* AuSi4Sb2 [C2/m]: rev-vdW-DF2 computed band-gap energy 0.00 eV
* Co3 Nb2 Sn2 [#160]: PBEsol magnetization M 0.25 μ_B/atom
* Hg2 S4 Se1 Zn3 [#119]: r2SCAN electron band mass 0.12 m₀
* Au3 Ga1 Mn1 [#11], spins alternating (010) planes: LDA magnetization M 0.00 μ_B/atom
* Ag1 Br2 Cl2 Cs2 Li1 [#25]: PET-OMat-S (machine-learned potential) ΔH_f -1.59 eV/atom
* O5 V2 [#55]: GLLB-SC (remark: doubtful) harmonic mean of the directional hole effective masses 2.397 m₀
* Re2MoTe6 [C2/m], at 8 GPa: r2SCAN+rVV10 a 16.54 Å, b 3.327 Å, cell length c 7.715 Å, calculated density 10.34 g/cm3, mean nearest-neighbor separation 2.636 Å, shortest Mo nearest-neighbour distance 2.710 Å
* Sb1 Ti2 [#62]: MS0 mean atomic volume 18.6 Å³ per atom
* monoclinic As₂Te₃: LDA computed minimum direct band gap 0.482 eV [experiment: band gap = 1.0 eV (monoclinic, 0 K)]
* Pt2CuAgGa4 [Pm], on the lattice of Pt2AgAuGa4: vdW-DF2 computed band-gap energy 0.00 eV
* Ni2Si [P63/mmc], on the lattice of Pt2Si: PBEsol density of states within about 0.2 eV of the Fermi energy 0.713 states/eV per atom, largest atomic spin magnetic moment 0.000 Bohr magnetons
* Ta2 V3 W1 [#166], -2% biaxial strain in the (11-20) plane: LDA ΔE vs. the undeformed cell 13.57 meV per atom, ⟨σ_∥⟩ (tension positive) -7.591 GPa
* Pb6SiO8 [F-43m], on the lattice of Sn6SiO8: HSE06 computed minimum direct band gap 3.184 eV
* Hf2CN [C2/m], at 1.5 GPa: PBEsol mean atomic volume 11.7 Å³ per atom
* C₇H₃F₂N [#11], at 3 GPa: optB88-vdW computed minimum direct band gap 3.236 eV
* F6 Pt1 Tl2 [#164]: HSE06 computed band-gap energy 3.87 eV
* 8H-SiC, -1.6% biaxial strain in the (11-20) plane: DD-PBE0 computed band-gap energy 2.48 eV [experiment: unstrained SiC (8H, P63mc): band gap = 2.86 eV (indirect, exciton gap)]
* Co1 Pd7 [#225]: LDA magnetization M 0.51 μ_B/atom
* Cl1 F1 H4 Na6 [#12]: PET-MAD-S 1.6 (machine-learned potential) ΔH_f -0.99 eV/atom
* L12 Ag₃In, +2.4% uniaxial strain along [110]: vdW-DF-cx density of states within about 0.2 eV of the Fermi energy 0.295 states/eV per atom, mean magnitude of the group velocity on the Fermi surface 12.09 10⁵ m/s, ΔE vs. the undeformed cell 1.814 meV per atom, longitudinal stress in uniaxial tension (+) or compression (−) 1.403 GPa
* ordered Pd₅Se₀.₅S₃.₅ [#1], +2% uniaxial strain along [010]: OFR2 density of states within about 0.4 eV of the Fermi energy 0.443 states/eV per atom
* Zr2VS4Se2 [P3m1], at 2 GPa: rev-vdW-DF2 density of states within about 0.2 eV of the Fermi energy 0.404 states/eV per atom, degree of spin polarisation around E_F -25.37 %, largest atomic spin magnetic moment 0.859 Bohr magnetons
* C1 Cl2 F2 [#43]: HSE06+D3 computed band-gap energy 7.62 eV
* Co5Cu2 [Immm]: BEEF-vdW (remark: doubtful: it includes the strain energy of another functional's geometry) ΔH_f 0.12 eV/atom